First-principles data

tetragonal Al1 Ni14 V1 (P4/mmm, tetragonal); r²SCAN; ΔHf -0.14 eV/atom
monoclinic Ba2 Ga1 Sn3 (Cm, monoclinic); r²SCAN; ΔHf -0.67 eV/atom